1. Al27P26N [F-43m]: B3LYP net moment 0.00 μB/atom
2. Sc3ZrN3 [I-43m]: revTPSS net moment 0.00 μB/atom
3. BHf4N3 [Cmcm]: r2SCAN meta-GGA net moment 0.00 μB/atom
4. Dy2MnSbO7 [Imma]: r2SCAN+U (remark: 4f moments left out; the magnetic order is undecided) net moment 0.00 μB/atom
5. PtSe7Ta2 [C2/m]: vdW-DF3-opt2 net moment 0.00 μB/atom
6. Hf2BiN [P63/mmc]: r2SCAN meta-GGA net moment 0.00 μB/atom
7. α-HC(NH2)2SnI3 [Amm2]: r2SCAN+rVV10 net moment 0.00 μB/atom
8. ErKTe2 [R-3m]: r2SCAN meta-GGA (remark: 4f moments left out) net moment 0.00 μB/atom
9. Co2Fe [P4/mmm]: r2SCAN meta-GGA net moment 2.21 μB/atom
10. Gd2O7Sn2 [Fd-3m]: r2SCAN meta-GGA net moment 0.00 μB/atom
11. F72MoSe11 [P-3]: optB86b-vdW net moment 0.00 μB/atom
12. Pt8W [I4/mmm]: r2SCAN meta-GGA net moment 0.00 μB/atom
13. Bi15O48RuY16 [P1]: r2SCAN meta-GGA (remark: the magnetic order is undecided) net moment 0.01 μB/atom
14. Ag2CuSc4 [I4/mmm]: r2SCAN meta-GGA net moment 0.19 μB/atom
15. C4NbScZr2 [R-3m]: r2SCAN meta-GGA net moment 0.00 μB/atom
16. InSe3Si [P-31m]: optB86b-vdW net moment 0.00 μB/atom
17. chalcopyrite-type Sb2SnZn: r2SCAN+rVV10 net moment 0.00 μB/atom
18. Bi4S2Se [R-3m]: r2SCAN+D4 net moment 0.00 μB/atom
19. IrRu2 [Cmcm]: r2SCAN meta-GGA net moment 0.00 μB/atom
20. GeIrV6 [Pm-3]: r2SCAN meta-GGA net moment 0.00 μB/atom
21. P4ThY3 [Cmmm]: r2SCAN+rVV10 net moment 0.00 μB/atom
22. Re3Zr4 [P6/mmm]: r2SCAN meta-GGA net moment 0.00 μB/atom
23. AgRh2Zn3 [P4/mmm]: r2SCAN+rVV10 net moment 0.00 μB/atom
24. AlSbTeZn [Pmn2_1]: r2SCAN+rVV10 net moment 0.00 μB/atom
25. O5Pb3Sn [P2_1]: r2SCAN+rVV10 net moment 0.00 μB/atom
26. AsBaKO4 [Pnma]: r2SCAN meta-GGA net moment 0.00 μB/atom
27. BaZn(CO3)2 [R-3]: r2SCAN+rVV10 net moment 0.00 μB/atom
28. alpha-GeTe [R3m]: vdW-DF3-opt2 net moment 0.00 μB/atom
29. CuInSSe [I2_12_12_1]: r2SCANh net moment 0.00 μB/atom
30. MgVSi2O6 [C2/c]: r2SCAN meta-GGA net moment 0.00 μB/atom
31. TmCoC2 [Amm2]: r2SCAN meta-GGA (remark: 4f moments left out) net moment 0.00 μB/atom
32. S2Sb [C2/m]: rev-vdW-DF2 net moment 0.00 μB/atom